K3VO4 [I-42m], -2% biaxial strain in the (001) plane; r2SCAN; minimum optical phonon frequency ω_min at the Γ point (imaginary modes negative) 51.46 cm^-1; relative permittivity εr (electronic contribution, averaged over directions) 2.493; directionally averaged long-wavelength refractive index 1.579; linear birefringence (e-ray index minus o-ray index) 0.008
LiPr2S3H [Immm]; HSE06; magnetic moment per atom 0.57 μB/atom
TaV2SiC4 [P3m1], -2% biaxial strain in the (10-10) plane; r2SCAN (remark: without LO-TO splitting); highest Γ-point phonon frequency 777 cm^-1
Rh3PdGa2 [P2/m]; r2SCAN; ΔHf -0.47 eV per atom
CuB2O4 [C2/c]; MS-B86bl (remark: not the ground state); magnetic moment per atom 0.14 μB/atom
Ba2P [I4/mmm]; LDA; ΔHf -0.86 eV per atom
L12 Pt3Ga [Pm-3m]; r2SCAN; electronic DOS in a window of about ±0.2 eV centered on the Fermi energy 0.637 states/eV per atom; average Fermi velocity 3.659 10⁵ m/s
ZrVAg [P4/nmm], at 2.5 GPa; r2SCAN; atomic volume 17.5 Å³/atom
V2MoMn [P4/mmm]; HISS; calculated band gap 0.00 eV
LaOsSi3 [Fmm2]; r2SCAN; electronic DOS in a window of about ±0.4 eV centered on the Fermi energy 0.344 states/eV per atom; highest phonon frequency at q = 0 for the cell used in the calculation 422.3 cm^-1
CsRbLi2Te2 [P4mm], on the lattice of CsRbLi2Se2; HSE06; calculated min. direct gap 2.956 eV
TmAgSe2 [P-421m]; r2SCAN; ΔHf -1.34 eV per atom
KGaSe2 [I4/mcm], on the lattice of KGaPo2; PBEsol; minimum optical phonon frequency ω_min at the Γ point (imaginary modes negative) -40.40 cm^-1
CrSi2 [Fddd], +3% biaxial strain in the (001) plane; AM05; total energy per atom referenced to zero strain 21.73 meV atom⁻¹; direction-averaged in-plane stress σip (positive for tension) 9.451 GPa
Ti3MoC2As2 [P3m1]; PBEsol+SOC; electronic DOS in a window of about ±0.2 eV centered on the Fermi energy 0.241 states/eV per atom
stannite Cu2HgSiTe4; mBJ; calculated band gap 0.49 eV